At the PBEsol on HSE06 geometries level, Al substituting for Ga neighboring N substituting for O (Al_Ga–N_O) in InGaZnO4 (IGZO) (space group P2/m) (Ga and Zn ordered in rows, charge +2, spin 1/2, on the O site with 2 Ga and 2 Zn at a mean 1.99 Å, about Cs symmetry, nucleus: Ga with 5 O at 1.87 to 2.17 Å, 4.23 Å from the atom with the most spin, mean of 2 alike) shows a ⁶⁹Ga quadrupolar coupling constant CQ of -9.36 MHz and a spin-up minus spin-down electron count in the atom's Voronoi cell of 0.000 electrons.
At the r²SCAN level, an interstitial Ir atom (Ir_i) in alpha-quartz silica (ground-state configuration in each charge state) (remark: the supercell may bias an open shell's anisotropy; not checked against measurements) shows a formation energy shift per percent of tensile biaxial (001) strain, q = +2, at EF = EV of -62 meV/%, a lowest slope of formation energy vs. tensile strain among defect orientations, uniaxial stress along [100], charge +2, Fermi level at the valence band maximum of -55 meV/% and an upper limit over orientations of the formation energy vs. tensile strain slope, uniaxial stress along [100], charge +2, Fermi energy at the valence band edge of -11 meV/%.